Within PBE, trigonal Al3PtIr(11-20) in P3m1, no. 156 (film 6.3 angstroms in thickness) is found to have a surface energy of 1.49 J/m2.

cubic gallium phosphide(110) (film 13.5 angstroms in thickness) was studied in r²SCAN (remark: doubtful: it includes the strain energy of another functional's geometry), where its surface energy equals 0.91 J/m2. When it is measured, the surface energy is 1.5 J/m² (single crystal, (110) face, indentation bend fracture).

Within PBEsol, the (010) surface of orthorhombic chromium tantalate (CrTaO4) in Cmmm, no. 65 (film 6.6 angstroms in thickness) is found to have a surface energy of 0.60 J/m2.

trigonal Mo3TaN4(10-10) in P-3m1, no. 164 (film 12.3 angstroms in thickness) was studied in PBEsol, where its surface energy equals 2.34 J/m2.

alpha-chromium(111) (film 7.3 angstroms in thickness) was studied in PBEsol, where its surface energy equals 3.94 J/m2. Measurements on Cr (bcc, Im-3m) find a mean surface energy of 2.2 J/m².

Within LDA, orthorhombic Zn2SrSi2(010) in Imm2, no. 44 (film 6.6 angstroms in thickness) (remark: doubtful: it includes the strain energy of another functional's geometry) is found to have a surface energy of 0.91 J/m2.

Within PBEsol, orthorhombic MoNb(100) in Cmmm, no. 65 (film 8.0 angstroms in thickness) is found to have a surface energy of 3.29 J/m2.

monoclinic Re2SiGe(100) in P2_1, no. 4 (film 9.7 angstroms in thickness) was studied in PET-OMat-S (machine-learned potential), where its surface energy equals 1.75 J/m2.

The (11-20) surface of AgAl in R-3m (10.4 Å film) was studied in PW91 (remark: doubtful: it includes the strain energy of another functional's geometry), where its surface energy equals 0.79 J/m2.

CsCl-type HgLa(110) in Pm-3m, no. 221 (film 16.6 angstroms in thickness) was studied in PBE, where its surface energy equals 0.66 J/m2.

Within PBE, the (0001) surface of MnZn3 in P63/mmc (4.3 Å film) is found to have a surface energy of 0.96 J/m2.

Within PET-MAD-S 1.6 (machine-learned potential), tetragonal NbSiAs(100) in P4/nmm, no. 129 (film 5.3 angstroms in thickness) is found to have a surface energy of 2.10 J/m2.

Within MACE-MPA-0+D3(BJ) (machine-learned potential), hexagonal lithium antimonide(0001) (film 12.5 angstroms in thickness) is found to have a surface energy of 0.66 J/m2.

orthorhombic IrSbS(100) in Pmn2_1, no. 31 (film 5.8 angstroms in thickness) was studied in LAK (remark: doubtful: it includes the strain energy of another functional's geometry), where its surface energy equals 1.32 J/m2.

Within r²SCAN+rVV10, TiSi2-type titanium digermanide(010) (film 6.4 angstroms in thickness) (remark: doubtful: it includes the strain energy of another functional's geometry) is found to have a surface energy of 1.51 J/m2.

Within RPBE, rhombohedral Ca2NI(11-20) in R-3m, no. 166 (film 7.5 angstroms in thickness) (remark: doubtful: it includes the strain energy of another functional's geometry) is found to have a surface energy of 0.34 J/m2.

rhombohedral InScN2(11-20) in R-3m, no. 166 (film 8.2 angstroms in thickness) was studied in MACE-MPA-0 (machine-learned potential), where its surface energy equals 1.77 J/m2.

rhombohedral YTlS2(11-20) in R-3m, no. 166 (film 7.9 angstroms in thickness) was studied in LDA (VWN) (remark: doubtful: it includes the strain energy of another functional's geometry), where its surface energy equals 0.77 J/m2.

The (001) surface of cubic cobalt (Co) in Fm-3m, no. 225 (film 19.1 angstroms in thickness) was studied in r²SCAN (remark: doubtful: it includes the strain energy of another functional's geometry), where its surface energy equals 2.49 J/m2. Measurements on Co (Fm-3m) find a mean surface energy of 2.282 J/m² (high temperature, near melting point).

hexagonal VAlC2(10-10) in P6_3mc, no. 186 (film 5.7 angstroms in thickness) was studied in PBEsol, where its surface energy equals 1.66 J/m2.

monoclinic BiNaO2(001) in P2_1/m, no. 11 (film 6.5 angstroms in thickness) was studied in PBE (remark: doubtful: the cells may differ in a second way, such as a distortion that only some of them made, so their differences needn't come from the stated change), where its surface energy equals -0.20 J/m2.

Within RPBE, rocksalt lithium chloride(110) (film 20.0 angstroms in thickness) (remark: doubtful: it includes the strain energy of another functional's geometry) is found to have a surface energy of 0.28 J/m2.

Within MACE-MPA-0 (machine-learned potential), orthorhombic NiPdSi2(110) in Pmm2, no. 25 (film 11.4 angstroms in thickness) is found to have a surface energy of 0.89 J/m2.

Within PET-OMat-S (machine-learned potential), the (110) surface of TiMo in C2/m (6.9 Å film) is found to have a surface energy of 2.27 J/m2.